Calculated properties

Crystal & Symmetry & System & Theory & Remark & Result & observed \\
\hline
MgCd$_{3}$Se$_{2}$Te$_{2}$ & Amm2, no. 38 & - & DFT-PBEsol & - & bulk modulus 45 GPa & - \\
ε-Mn$_{4}$N & - & under 6 GPa pressure & hybrid DFT (HSE06) & - & calculated energy gap 0.00 eV & - \\
rock-salt PbSe & Fm-3m & -2.4% uniaxial strain along [111] & PET-OMAD-S (machine-learned potential) & - & lowest optical phonon frequency at Γ (imaginary shown as negative) 48.31 cm-1 & - \\
CaCuP & P6$_{3}$/mmc, no. 194 & - & HISS & - & volume per atom 18.5 Å³ per atom & - \\
LaYCu2O4 & P-6m2 & 2 + 2 superlattice & rev-vdW-DF2 & - & electron band mass 1.11 m_0 & - \\
BeZn7S5Se3 & P3m1 & - & hybrid DFT (HSE06) & - & calculated direct gap E$_{g}$,dir 2.821 eV & - \\
MgYAlGe2 & P3m1 & - & HSE03 & - & volume per atom 21.8 Å³ per atom & - \\
BaCu$_{2}$HfS$_{4}$ & I222, no. 23 & under uniaxial strain of +1.2% in the [100] direction & DFT (r2SCAN) & - & elastic strain energy 0.716 meV/atom; uniaxial stress σ (positive in tension) 0.797 GPa & - \\
CsK3AuCl3 & Pm-3m & - & BEEF-vdW & - & volume per atom 39.1 Å³ per atom & - \\
AgAlS$_{2}$ & P3m1, no. 156 & - & HSE03 & - & calculated direct gap E$_{g}$,dir 2.728 eV & AgAlS2 (chalcopyrite, I-42d): band gap = 3.13 eV \\
MgCdZn$_{2}$Se$_{4}$ & Amm2, no. 38 & - & MACE-MPA-0 (machine-learned potential) & without LO-TO splitting & ω$_{max}$(Γ) 270 cm-1 & - \\
HfCu$_{6}$Ga & P4/mmm, no. 123 & - & DFT (LDA) & doubtful: it includes the strain energy of another functional's geometry & formation energy -0.01 eV per atom & - \\
NbMnFeSn & F$\bar{4}$3m, no. 216 & - & DFT (r2SCAN) & - & volume per atom 14.2 Å³ per atom & - \\
TiNbGaC & P6$_{3}$mc, no. 186 & - & DFT (r2SCAN) & - & lattice constant a 3.085 Å; unit-cell edge length c 13.55 Å; density 6.617 g/cc; average nearest-neighbor distance 2.301 Å & - \\
TaNiGe$_{2}$ & P4/mmm, no. 123 & - & rev-vdW-DF2 & - & formation energy 0.02 eV per atom & - \\
TaCr$_{2}$ & Fd$\bar{3}$m, no. 227 & +2.25% biaxial strain parallel to (111) & DFT (r2SCAN) & - & lattice constant a 6.947 Å; density 11.31 g/cc; average nearest-neighbor distance 2.553 Å; minimum first-shell distance around Ta 2.819 Å; longest Ta bond length in the first coordination shell 3.033 Å; (111) out-of-plane strain -2.251 % & unstrained TaCr2 (C14, P63/mmc): density = 11.2 g/cm³; unstrained TaCr2 (MgCu2 type (C15), Fd-3m): a = 6.961 Å (low-temperature form, X-ray diffraction) \\
Sn4TiS4Se6 & P3m1 & - & CAM-B3LYP & - & calculated direct gap E$_{g}$,dir 3.659 eV & - \\
Pb$_{3}$ZnSTe$_{2}$Se & Pm, no. 6 & - & DFT-PBEsol & - & volume per atom 29.6 Å³ per atom & - \\
KVCl$_{6}$ & R$\bar{3}$, no. 148 & - & BEEF-vdW & - & harmonic average of the effective mass of holes over crystal directions 7.438 m_0 & - \\
Zn3Cu & P63/mmc & - & SOGGA & - & DOS near E$_{F}$ (about ±0.2 eV) 0.246 states/eV per atom & - \\
Ba2Y2Li3Ag & I4mm & - & SevenNet-l3i5 (machine-learned potential) & doubtful: it relaxed to a cell whose proportions differ from the given one's by over 8% & volume per atom 32.4 Å³ per atom & - \\
Ga5As3Se3 & Pmm2 & on the lattice of Ga5P3Se3 & hybrid DFT (HSE06) & - & calculated energy gap 1.69 eV & unstrained Ga2.5As1.5Se1.5 (alloy, sphalerite, F-43m): band gap = 1.6 eV (conductivity and Hall vs temperature) \\
Be$_{4}$Te$_{3}$Se & Amm2, no. 38 & - & hybrid DFT (HSE06) & - & longest Be bond length in the first coordination shell 2.506 Å & - \\
LiRh2Ga & Fm-3m & - & GAM & without LO-TO splitting & ω$_{max}$(Γ) 456 cm-1 & - \\